{"formula": "CsRb₃Ga₄S₈", "sg": "C2, monoclinic", "xc": "r2SCAN", "formation energy [eV/atom]": -1.22}
{"formula": "ordered SnS₁.₇₅Se₀.₂₅", "sg": "Pm, monoclinic", "case": "2D sheet, 1L", "xc": "PBE+D3(BJ)", "mean distance to the nearest neighbour [Å]": 2.592, "height between the outermost atoms [Å]": 3.137, "lattice constant a [Å]": 6.376, "lattice constant b [Å]": 7.368}
{"formula": "Ta₂CN", "sg": "P3m1, trigonal", "case": "-3% biaxial strain in the (0001) plane", "xc": "PBE", "lattice constant a [Å]": 3.166, "lattice constant c [Å]": 6.070}
{"formula": "layered LCO", "case": "neutral Fᵢ center, simulation box of 28 atoms", "xc": "r2SCAN+rVV10", "theoretical widest gap near the Fermi level [eV]": 0.998, "theoretical gap between filled and empty levels [eV]": 0.998}